Simulation summary

the reaction Ir(Me-amd)* + H* → Ir* + HMe-amd* on Si-terminated IrSi(011) (axes b < a < c) (HMe-amd: N,N'-dimethylacetamidine, Me-amd: N,N'-dimethylacetamidinate) was studied in rev-vdW-DF2 (remark: the saddle is only one stage's, and another may be higher; DFT didn't follow the whole path), where its r(Ir···N) of the scissile bond in the transition structure equals 2.23 Å, its TS N···H distance (bond formation) equals 1.39 Å, its imaginary frequency of the transition state (magnitude, rigid slab) equals 888 cm⁻¹, its Q_ads^TS (Bader, net) equals -0.98 e and its ZPE correction to E_a,fwd equals -0.06 eV.